First-principles data

According to GW (G₀W₀@PBE), MgPbSSe [P3m1] (on the lattice of MgCdSSe) has a calculated energy band gap of 1.28 eV.

According to HSE06@PBE, a 2D form of GST124 (GeSb2Te4) has a calculated energy band gap of 0.70 eV.